Calculated properties

PBEsol predicts that tetragonal Sc$_{2}$ZrAlC in P4/mmm has a density of electronic states g(E) within roughly 0.4 eV on either side of the Fermi level of 0.407 states/eV per atom, a G$_{H}$ of 93.91 GPa, an aggregate Young's modulus Y (VRH) of 223.3 GPa, an elastic modulus C$_{11}$ of 255.5 GPa, an elastic modulus C$_{12}$ of 42.83 GPa and an elastic modulus C$_{13}$ of 45.49 GPa. HSE06 predicts that an Al dopant on a Ga site in tetragonal V$_{5}$Ga$_{2}$Si in I4/mcm (12.5% Al) has a density of electronic states g(E) within roughly 0.4 eV on either side of the Fermi level of 0.395 states/eV per atom. PBEsol predicts that monoclinic Ir$_{2}$Ga in P2/m has a density of electronic states g(E) within roughly 0.4 eV on either side of the Fermi level of 0.568 states/eV per atom. r2SCAN+SOC gives Li substituting for Ga in Au5AgGa in P4/mmm (1 in 4) a density of electronic states g(E) within roughly 0.4 eV on either side of the Fermi level of 0.298 states/eV per atom. HSE06 gives Ni substituting for Zn in SrCa2Zn2 in I4/mmm (10% Ni) a density of electronic states g(E) within roughly 0.4 eV on either side of the Fermi level of 0.713 states/eV per atom. r²SCAN gives Zr substituting for Sc in Sc2Ru3Ni in R-3m (1 in 8) a density of electronic states g(E) within roughly 0.4 eV on either side of the Fermi level of 0.807 states/eV per atom. HSE06+D3(BJ) gives a neutral Sn-on-Pt antisite in trigonal TaSn$_{2}$Pt$_{2}$Se$_{10}$ in P-3m1 (45-atom cell) a density of electronic states g(E) within roughly 0.4 eV on either side of the Fermi level of 0.138 states/eV per atom. HSE06 gives a Ge dopant on an Al site in rhombohedral BaCuZnAl in R3m (1 in 8) a density of electronic states g(E) within roughly 0.4 eV on either side of the Fermi level of 0.439 states/eV per atom. PBEsol gives tetragonal TaMo$_{2}$C$_{2}$ in P4/mbm a density of electronic states g(E) within roughly 0.4 eV on either side of the Fermi level of 0.557 states/eV per atom, a G$_{H}$ of 50.55 GPa, an aggregate Young's modulus Y (VRH) of 144.2 GPa, an elastic modulus C$_{11}$ of 405.2 GPa, an elastic modulus C$_{12}$ of 385.6 GPa and an elastic modulus C$_{13}$ of 214.8 GPa. LDA gives Au substituting for Cu (site 3 of 4) in NiCu3 in R-3m (16.7% Au) a density of electronic states g(E) within roughly 0.4 eV on either side of the Fermi level of 0.700 states/eV per atom. WC predicts that a Ca dopant on a Mg site in rhombohedral Mg$_{2}$TiIn$_{3}$S$_{8}$ in R-3m (1 in 4) has a density of electronic states g(E) within roughly 0.4 eV on either side of the Fermi level of 0.278 states/eV per atom, a degree of spin polarisation around E$_{F}$ of 69.07 %, a total magnetization of the cell of 1.875 μB and a maximum spin magnetic moment on a single atom of 0.743 μB. PBEsol gives a Pb dopant on a Sn site (8-fold site) in hexagonal Zr$_{5}$Sn$_{4}$ in P6$_{3}$/mcm (6.25% Pb) a density of electronic states g(E) within roughly 0.4 eV on either side of the Fermi level of 0.594 states/eV per atom. r2SCAN+SOC gives a neutral Mo monovacancy (site 2 of 2) in orthorhombic TiTaMo$_{4}$ in Cmmm (36-atom cell) a density of electronic states g(E) within roughly 0.4 eV on either side of the Fermi level of 0.700 states/eV per atom. HSEsol predicts that orthorhombic Ti$_{4}$N$_{3}$ in Cmmm has a density of electronic states g(E) within roughly 0.4 eV on either side of the Fermi level of 0.386 states/eV per atom. r2SCAN+SOC gives Sn substituting for Nb in Nb3Mo5 in Im-3m (1 in 12) a density of electronic states g(E) within roughly 0.4 eV on either side of the Fermi level of 0.644 states/eV per atom. r2SCAN+rVV10 gives orthorhombic MnFe$_{6}$CoB$_{4}$ in Cmm2 a density of electronic states g(E) within roughly 0.4 eV on either side of the Fermi level of 0.469 states/eV per atom, a degree of spin polarisation around E$_{F}$ of -34.62 % and a maximum spin magnetic moment on a single atom of 2.824 μB.